Cl₂GeLa₂ (R-3m), temperature: 300; derived from AMSET without the carriers' screening of phonons (r²SCAN's bands fitted to HSE06's, with spin-orbit coupling), and from the phonons' Boltzmann equation (r²SCAN+rVV10); ZT_max (p-type, T = 900 K, κ_ph scaled from 300 K): 0.69
Ca₂Pd₆As₃ (calcium palladium arsenide) (P-62m), (10-10) surface plane; r²SCAN; E_vac − E_F: 3.9 eV
barium zincate (BaZnO₂) (P3₁21); r²SCAN0; ε_∞: 3.45; lowest zone-center optical phonon frequency: 79 1/cm; maximum zone-center phonon frequency with LO-TO splitting: 657 1/cm
Ag2InGaS4 (I-4); HSE; lattice thermal conductivity along the a axis at 300 K from the Boltzmann transport equation with HSE06: 1.42 W m-1 K-1; κ_ph,b (300 K, HSE06 BTE): 1.42 W m-1 K-1; BTE-predicted c-direction phonon thermal conductivity κ_ph at 300 K in HSE06: 1.31 W m-1 K-1; Λ at κ_cum/κ_L = 0.5 (HSE06 phonon BTE, 300 K): 53.9 nm; HSE06-BTE average κ_lat at 300 K with no isotope scattering: 1.39 W m-1 K-1; fractional four-phonon scattering rate Γ_4/Γ_tot of heat-carrying phonons at 300 K from the HSE06 Boltzmann transport equation (BTE): 29.0 %